Computed values

According to r²SCAN, tetragonal Pd$_8$Fe$_3$ [I4/mmm, #139] has a bulk modulus of 180 GPa.
At the r2SCAN+U+rVV10 level, orthorhombic MoCaO$_3$ shows a bulk modulus of 182 GPa.
According to r²SCAN, tetragonal Ti$_2$Ba$_2$O$_5$ [P4/mmm, #123] has a bulk modulus of 132 GPa.
According to r²SCAN, tetragonal TaTe$_4$ (tantalum tetratelluride) [P4/ncc, #130] has a bulk modulus of 39 GPa.
According to r²SCAN, rhombohedral PrSr$_7$Ba$_{24}$O$_{32}$ [R3m, #160] has a bulk modulus of 75 GPa.
At the r2SCAN+U level, monoclinic V$_2$PdO$_6$ [C2/c, #15] shows a bulk modulus of 59 GPa.
According to r²SCAN, Sc2RhGa [P4/mmm] has a bulk modulus of 110 GPa.
According to r²SCAN, monoclinic NiTa$_2$As [P2$_1$/m, #11] has a bulk modulus of 225 GPa.
According to r²SCAN, orthorhombic Al$_7$Cu$_5$Gd [Imm2, #44] has a bulk modulus of 119 GPa.
According to r²SCAN, monoclinic BiLa$_6$Se$_3$ [P2$_1$/m, #11] has a bulk modulus of 50 GPa.
According to r²SCAN, hexagonal Zn$_3$Zr$_4$ [P6/mmm, #191] has a bulk modulus of 103 GPa.
At the r²SCAN level, orthorhombic AlZnON [Pna2$_1$, #33] shows a bulk modulus of 166 GPa.
At the r²SCAN level, Co16ZnSi15 [Fm-3m] shows a bulk modulus of 235 GPa.
According to r²SCAN, tetragonal Cd$_2$Hg [I4/mmm, #139] has a bulk modulus of 49 GPa.
At the r²SCAN level, cubic PtGeTe [P2$_1$3, #198] shows a bulk modulus of 121 GPa.
According to r²SCAN, tetragonal ScNd$_2$Si$_2$ [P4/mbm, #127] has a bulk modulus of 79 GPa.